Computed values

Task: estimate the rev-vdW-DF2 result for a Hf5In(110) slab (P4/mmm, tetragonal) (t_film = 8.8 Å) (remark: doubtful: it includes the strain energy of another functional's geometry).
Answer: γ_surf 1.78 J m⁻²

Task: estimate the r2SCAN+rVV10 result for substitutional gallium on the platinum site in BaPtCu (P-6m2, hexagonal) (1 in every 8 substituted).
Answer: DOS near E_F (about ±0.4 eV) 0.428 states/eV per atom

Task: estimate the SOGGA11 result for substitutional iron on the zinc site in wurtzite ZnTe (P6_3mc, hexagonal) (1 in every 18 substituted).
Answer: net magnetic moment of the simulation cell (spin only) 4 μ_B and largest atomic spin magnetic moment 3.225 μ_B

Task: estimate the r2SCAN+SOC result for a neutral W vacancy (8-fold site) in TaW2Mo4 (I4mm) (35-atom cell, from the pure elements).
Answer: ΔE_f 4.03 eV

Task: estimate the HSE06 result for the (0001) surface of Rh (R-3m) (6.5 Å film) (remark: doubtful).
Answer: vacuum work function 4.85 eV
Experimentally, Rh (Fm-3m) has a work function of 4.65 eV.

Task: estimate the PBEsol result for BaMgAuSiGe (C2221) (remark: doubtful: it relaxed to a cell whose proportions differ from the given one's by over 8%).
Answer: enthalpy of formation -0.53 eV atom⁻¹

Q: What does r²SCAN give for CaPdZn2Ge (C2, monoclinic)?
A: The lattice parameter along the a axis is 5.980 Å, the b lattice parameter is 10.41 Å and the c-axis length is 4.195 Å.

Q: What does PBEsol give for a neutral thallium-site vacancy in KTlAu2Te2 (P-3m1, trigonal) (24-atom supercell, referenced to the pure elements)?
A: The ΔE_f is 0.72 eV.

Q: What does HSEsol give for Ru2Ir3Zn (P4/mmm, tetragonal)?
A: The calculated VBM–CBM gap is 0.00 eV.

Q: What does r²SCAN give for a neutral boron-on-arsenic antisite (site 2 of 2) in B3N2As (P3m1, trigonal) (48-atom supercell)?
A: The average nearest-neighbor outward relaxation at the defect site is -0.225 Å and the largest host-atom relaxation distance is 0.236 Å.

Task: estimate the HSE06 result for Ba4Te3Se (Im-3m, cubic).
Answer: crystal density 5.803 g/cm3, mean nearest-neighbour distance 3.608 Å, lattice parameter along the a axis 8.333 Å, average distance from Te to its 8 nearest neighbors 3.608 Å and average distance from Se to its 8 nearest neighbors 3.608 Å

Task: estimate the PBEsol result for substitutional platinum on the cobalt site (site 1 of 2) in Fe5Co3B8 (Cm, monoclinic) (1 in every 6 substituted).
Answer: DOS near E_F (about ±0.4 eV) 0.717 states/eV per atom, near-E_F spin polarization -54.62 %, net magnetic moment of the simulation cell (spin only) 9.614 μ_B and largest atomic spin magnetic moment 1.281 μ_B

Q: What does HSE06 give for MgCd4Se5 (Cm, monoclinic)?
A: The calculated VBM–CBM gap is 1.83 eV.

Q: What does MS-PBEl give for Y4ZrN5 (I4/m, tetragonal)?
A: The DOS near E_F (about ±0.4 eV) is 0.143 states/eV per atom.

Q: What does optB88-vdW give for a neutral tin-on-indium antisite in Ni3InSnS2 (R-3m, rhombohedral) (28-atom supercell)?
A: The DOS near E_F (about ±0.4 eV) is 0.510 states/eV per atom.

Q: What does r2SCAN+rVV10 give for the neutral germanium self-interstitial in Ge3SiC4 (P-6m2, hexagonal) (32-atom supercell)?
A: The net magnetic moment of the simulation cell (spin only) is 1.938 μ_B and the largest atomic spin magnetic moment is 0.106 μ_B.

Task: estimate the optPBE-vdW result for a BaYb2NiO5(100) slab (Immm, orthorhombic) (t_film = 3.7 Å) (remark: 4f moments left out).
Answer: largest atomic spin magnetic moment 1.460 μ_B

Task: estimate the HSE06 result for a NaMg2AlSe4(100) slab (I-42m, tetragonal) (t_film = 15.7 Å).
Answer: γ_surf 0.61 J m⁻²

Q: What does PBEsol give for As substituting for Sb in Ba6PtSb2 (P31m) (1 in 6)?
A: The substitution energy E_sub is 0.03 eV.

Q: What does r²SCAN give for substitutional zirconium on the silver site (site 1 of 2) in Ag3PS4 (Pmn2_1, orthorhombic) (1 in every 12 substituted)?
A: The calculated ε(lowest unoccupied) − ε(highest occupied) is 0.234 eV.

Q: What does MS-PBEl give for a BaYCuSe3(010) slab (P2_1/m, monoclinic) (t_film = 8.2 Å)?
A: The electron affinity χ is 2.66 eV.

Q: What does PBEsol give for a Sc4Pt2Ag(10-11) slab (R-3m, rhombohedral) (t_film = 7.9 Å)?
A: The mean nearest-neighbour distance is 2.651 Å, the distance between the top and bottom atomic planes of the slab is 6.995 Å and the min. internuclear distance is 2.573 Å.

Q: What does r²SCAN give for the neutral scandium self-interstitial in ScFe2SnO6 (R3, rhombohedral) (40-atom supercell) (remark: doubtful)?
A: The DOS near E_F (about ±0.4 eV) is 0.222 states/eV per atom and the net magnetic moment of the simulation cell (spin only) is 0.582 μ_B.

Task: estimate the HSE06 result for Rb3TeF (Pm-3m, cubic).
Answer: compression modulus 19 GPa